Formula	Symmetry	Functional	Remark	Result
F3 Li2 Rb1	Immm	DFT-PBEsol	doubtful	hole mass (harmonic mean over directions) 2.207 m_e
Ge2 P3 Sb1 Zn2	C2	r2SCAN+SOC	-	hole mass (harmonic mean over directions) 0.162 m_e
B7 N1 P6	R3	DFT-r2SCAN	-	hole mass (harmonic mean over directions) 0.361 m_e
K1 Li2 Sb1	R3m	MS0	doubtful	hole mass (harmonic mean over directions) 0.430 m_e
Ba2 H3 In3 Sn3 Sr1	R3	DFT-r2SCAN	-	hole mass (harmonic mean over directions) 0.083 m_e; highest zone-centre vibration of the computed cell 1100 cm⁻¹; energy of mixing from BaInSnH and SrInSnH in the P3m1 structure 0.336 meV/atom
Ag1 Ba1 Na1 S1 Sn1 Te3	P1	DFT-r2SCAN	-	hole mass (harmonic mean over directions) 1.022 m_e; highest zone-centre vibration of the computed cell 324.5 cm⁻¹
Ga1 N4 Sc2 Y1	Cmmm	optB86b-vdW	-	hole mass (harmonic mean over directions) 0.364 m_e
Ag1 I2 Rb3	Immm	HLE17	-	hole mass (harmonic mean over directions) 2.061 m_e
Al1 Cs2 H6 Li1	P-3m1	DFT-PBEsol	-	hole mass (harmonic mean over directions) 1.033 m_e; shear modulus (Hill average) 13.75 GPa; Young's modulus (Hill average) 33.48 GPa; elastic constant C11 40.41 GPa; elastic constant C12 14.70 GPa; elastic constant C13 0.43 GPa
CdAgCl3	P-31m	DFT-PBEsol	doubtful	hole mass (harmonic mean over directions) 1.300 m_e
ZnCd2C3N6	C2/m	r2SCAN+D3(BJ)-ATM	doubtful	hole mass (harmonic mean over directions) 0.848 m_e
Bi1 Cu1 Sr1 Te3	P21/m	AK13	doubtful	hole mass (harmonic mean over directions) 1.023 m_e